DFT results

Formula, Symmetry, System, Theory, Remark, Result
AgMg19Ge20N40, "P1, triclinic", -, r2SCAN, -, calculated bandgap energy 0.27 eV
SrO(11-218) surface, "P-3m1, trigonal", -, r2SCAN, "on (1 1 −2 18), C next to Sr, H to O", r2SCAN dissociative adsorption energy of CH4 (adjacent fragments) -0.12 eV
Ba3AuO4, "Pmma, orthorhombic", -, r2SCAN, -, V/N 19.2 A^3/atom
Mg8Zr16N24H, "P1, triclinic", no spin, r2SCAN, -, calculated density 5.92 g/cm3; E_coh 6.20 eV/atom; DOS(EF) 0.164 per eV per atom
NdRu2P2, "I4/mmm, tetragonal", -, r2SCAN, -, V/N 16.8 A^3/atom
LaNbNi2Si2(10-14) surface, "P-6m2, hexagonal", no spin, r2SCAN, -, surface energy per unit area 1.83 J/m2
Be4BPS4, "Pmn21, orthorhombic", -, r2SCAN, -, V/N 13.9 A^3/atom
MnP-type PdSi, Pnma, (011) surface, r2SCAN+rVV10, -, work function 4.86 eV
ordered Ga0.5Al0.5Te, "Cm, monoclinic", -, r2SCAN+rVV10, -, bulk modulus B0 22 GPa
Ag5BiF8, "I-4m2, tetragonal", -, r2SCAN, -, bulk modulus B0 80 GPa
Ta2FeAl3, P63/mmc, -, r2SCAN, -, V/N 14.8 A^3/atom
Mn2MoN3, "P63/mmc, hexagonal", -, r2SCAN, -, net magnetization 0.00 μB/atom